Computed values

Q: What does PBEsol give for a neutral oxygen vacancy defect (site 3 of 3) in triclinic CuV₂O₆ (copper metavanadate) (P-1, no. 2) (36 atoms per supercell)?
A: The mean radial displacement of the defect's first coordination shell (positive outward) is 0.166 Å and the maximum host-atom displacement is 0.560 Å.

Task: estimate the PBEsol result for a neutral molybdenum vacancy defect in MAX-phase Mo₂GaC (32 atoms per supercell).
Answer: mean radial displacement of the defect's first coordination shell (positive outward) -0.101 Å and maximum host-atom displacement 0.103 Å

Task: estimate the r²SCAN+D3(BJ) result for a neutral tungsten vacancy defect (next to 6 S) in trigonal W₂Mo₂S₅Se₃ (P3m1, no. 156) (36 atoms per supercell).
Answer: mean radial displacement of the defect's first coordination shell (positive outward) 0.031 Å and maximum host-atom displacement 0.315 Å

Q: What does LDA give for a neutral molybdenum vacancy defect in orthorhombic WMoN₂ (Pmm2, no. 25) (32 atoms per supercell)?
A: The mean radial displacement of the defect's first coordination shell (positive outward) is 0.035 Å and the maximum host-atom displacement is 0.091 Å.

Task: estimate the PBEsol result for a neutral oxygen vacancy defect (site 3 of 3) in orthorhombic GeSi₃O₈ (Cmmm, no. 65) (24 atoms per supercell).
Answer: mean radial displacement of the defect's first coordination shell (positive outward) -0.172 Å and maximum host-atom displacement 0.671 Å

Q: What does LDA give for a neutral indium antisite on the gallium site in hexagonal In₃GaN₄ (P6₃mc, no. 186) (32 atoms per supercell)?
A: The mean radial displacement of the defect's first coordination shell (positive outward) is 0.145 Å and the maximum host-atom displacement is 0.155 Å.

Task: estimate the PBE+D3(BJ) result for a neutral zirconium antisite on the hafnium site in monoclinic HfZrSe₂Te₂ (P2/m, no. 10) (24 atoms per supercell).
Answer: mean radial displacement of the defect's first coordination shell (positive outward) 0.020 Å and maximum host-atom displacement 0.022 Å

Q: What does r2SCAN give for a neutral arsenic vacancy defect (site 1 of 2) in monoclinic In₅As₂Sb₃ (Cm, no. 8) (30 atoms per supercell)?
A: The mean radial displacement of the defect's first coordination shell (positive outward) is -0.308 Å and the maximum host-atom displacement is 0.964 Å.

Q: What does PBEsol give for a neutral silicon vacancy defect (next to 1 Co and 3 Ni) in trigonal CoNi₂Si₆ (P-3m1, no. 164) (36 atoms per supercell)?
A: The mean radial displacement of the defect's first coordination shell (positive outward) is 0.054 Å and the maximum host-atom displacement is 0.085 Å.

Q: What does PBE give for a neutral niobium antisite on the germanium site in A15 niobium-germanium (Pm-3n, no. 223) (32 atoms per supercell)?
A: The mean radial displacement of the defect's first coordination shell (positive outward) is 0.029 Å and the maximum host-atom displacement is 0.035 Å.

Q: What does r2SCAN give for a neutral hydrogen vacancy defect in cubic lutetium dihydride (24 atoms per supercell)?
A: The mean radial displacement of the defect's first coordination shell (positive outward) is -0.009 Å and the maximum host-atom displacement is 0.028 Å.

Task: estimate the r2SCAN result for a neutral germanium vacancy defect (next to 4 Si) in trigonal Sn₂GeSi (P3m1, no. 156) (32 atoms per supercell).
Answer: mean radial displacement of the defect's first coordination shell (positive outward) -0.649 Å and maximum host-atom displacement 2.347 Å